DFT results

formula	symmetry	system	method	result
rhombohedral ZrSn3S8	R-3m, no. 166	in the unit cell of ZrSn3Se8	r²SCAN+D3(BJ)	nearest-neighbor distance averaged over all atoms 2.613 Å; average S-site bond length (3 nearest neighbors) 2.616 Å
tetragonal Ca3Sc2O6	I4/mmm, no. 139	in the unit cell of Ca3Al2O6	DFT-r2SCAN	nearest-neighbor distance averaged over all atoms 1.984 Å; average Sc-site bond length (5 nearest neighbors) 1.905 Å
WC-type NbN	-	applied [11-20]–[0001] shear of +3.6%	DFT-r2SCAN	nearest-neighbor distance averaged over all atoms 2.197 Å; d_min(N–first shell) 2.197 Å; largest N–ligand distance in the first coordination shell 2.266 Å
triclinic SrBO3	P1, no. 1	in the unit cell of BaBO3	DFT-r2SCAN	nearest-neighbor distance averaged over all atoms 1.614 Å; mean radius of the first coordination shell around the strontium site 2.715 Å
cubic LaAu4In	F-43m, no. 216	in the unit cell of LaCu4In	DFT-r2SCAN	nearest-neighbor distance averaged over all atoms 2.747 Å; average Au-site bond length (6 nearest neighbors) 2.603 Å
rhombohedral LuZnPO	R-3m, no. 166	-2.4% [1-100] uniaxial strain, lateral dimensions fixed	DFT-r2SCAN	nearest-neighbor distance averaged over all atoms 2.262 Å; d_min(P–first shell) 2.320 Å; largest P–ligand distance in the first coordination shell 2.534 Å
ScAgCuSi	F-43m	on the lattice of ScAgCuAl	DFT-r2SCAN	nearest-neighbor distance averaged over all atoms 2.760 Å; average Si-site bond length (8 nearest neighbors) 2.760 Å
orthorhombic SnS	Cmc21, no. 36	(001) in-plane biaxial strain of -4.5%, no out-of-plane cell relaxation	r²SCAN+rVV10	nearest-neighbor distance averaged over all atoms 2.587 Å; d_min(S–first shell) 2.587 Å; largest S–ligand distance in the first coordination shell 2.621 Å
rhombohedral Mg2Zn2SSe3	R3m, no. 160	in the unit cell of Cd2Zn2SSe3	DFT-r2SCAN	nearest-neighbor distance averaged over all atoms 2.508 Å; average Mg-site bond length (4 nearest neighbors) 2.565 Å
wurtzite CdS	P63mc	+2% uniaxial strain along [0001], other dimensions held	DFT-r2SCAN	nearest-neighbor distance averaged over all atoms 2.560 Å; d_min(S–first shell) 2.560 Å; largest S–ligand distance in the first coordination shell 2.572 Å
monoclinic MgY2F8	C2/m, no. 12	+3% [010] uniaxial strain, lateral dimensions fixed	DFT-r2SCAN	nearest-neighbor distance averaged over all atoms 2.053 Å; d_min(Mg–first shell) 1.891 Å; largest Mg–ligand distance in the first coordination shell 2.038 Å
hexagonal Zr3C2As	P63/mmc, no. 194	in the unit cell of Ti3C2As	DFT-r2SCAN	nearest-neighbor distance averaged over all atoms 2.237 Å; mean radius of the first coordination shell around the zirconium site 2.197 Å